compound; space group; system; theory; remark; highest-frequency Γ mode without LO–TO splitting [cm-1]
RhSn₂; I4/mcm; (110) in-plane biaxial strain of +3%; HSE06; without LO-TO splitting; 208
Al₄As₄CdS; R3m; (10-10) in-plane biaxial strain of +0.5%; PBEsol; without LO-TO splitting; 442
cobalt digermanide (CoGe₂); Cmce; +1.5% (001) biaxial strain, out-of-plane dimension fixed; PBEsol; without LO-TO splitting; 280
Au₂GaSr; R-3m; -; vdW-DF2; "doubtful: it relaxed to a cell whose proportions differ from the given one's by over 8%; without LO-TO splitting"; 110